DFT results

Formula, Case, Functional, Remark, Result
low-density a-InGaZnO₄ model with ρ = 4.75 g·cm⁻³, metal with a share of the trapped electrons at interstitial H (charge -1; with two electrons trapped on metals), LAK ΔSCF on r²SCAN geometries, "not checked against measurements; a learned potential made the glass; without the cell's charged background, about 0.2 eV higher per unit of positive charge; some sites may ionize in a larger cell; some sites include a lasting rearrangement of the glass; most sites are probably less stable than at charge +1", "In 3d ⟨ΔEb⟩ over 33 In sites (zero at the mean In binding energy of the film without defects) -0.54 eV; In 3d BE shift vs. the defect-free film's In mean (lowest of 33 In sites) -1.47 eV; In 3d chemical shift with respect to the average In 3d binding energy in the defect-free film, highest of 33 sites where that atom is indium 0.08 eV; In 3d BE shift vs. the defect-free film's In mean (average of the 18 sites with 3 O as bonded neighbors) -0.52 eV"
amorphous oxide with a metal composition of In:Ga:Zn = 5:1:6, "In atom (neighbours O at 2.04, 2.14, 2.15 and 2.23 Å; H at 1.81 Å; nearest metal Zn at 3.10 Å; 1.81 Å from the defect) at an O vacancy holding one H (charge -1; as H on metal; the missing O was bonded to 3 In and 1 Ga; nearest metals In at 2.2 Å, In at 2.6 Å, Ga at 2.7 Å, In at 2.8 Å and In at 3.3 Å)", HSE06 ΔSCF on r²SCAN geometries, "not checked against measurements; a learned potential made the glass; it may ionize in a larger cell; metals trap two of the electrons, and in HSE06 such forms are almost never as stable as charge +1; without the cell's charged background, about 0.2 eV higher per unit of positive charge", In 3d binding energy relative to the average for indium in the defect-free film -0.22 eV
amorphous oxide with a metal composition of In:Ga:Zn = 5:1:3, "In atom (neighbours O at 2.05, 2.11, 2.15 and 2.18 Å; H at 1.77 Å; nearest metal Zn at 3.18 Å; 1.77 Å from the defect) at interstitial H (charge -1; as H on metal; nearest metals In at 1.8 Å, In at 2.0 Å, Zn at 2.5 Å, Zn at 2.7 Å and In at 2.9 Å)", LAK ΔSCF on r²SCAN geometries, "not checked against measurements; a learned potential made the glass; usually not the lowest form at this charge; without the cell's charged background, about 0.2 eV higher per unit of positive charge", In 3d binding energy relative to the average for indium in the defect-free film -0.54 eV
non-crystalline In-Ga oxide of metal composition In:Ga = 1:5, "In atom (neighbours O at 2.03, 2.13, 2.21, 2.24, 2.36 and 2.43 Å; nearest metal Ga at 3.07 Å), quenched structure 8, no defects", HSE06 ΔSCF on r²SCAN geometries, not checked against measurements; a learned potential made the glass, In 3d binding energy relative to the average for indium in the defect-free film 0.29 eV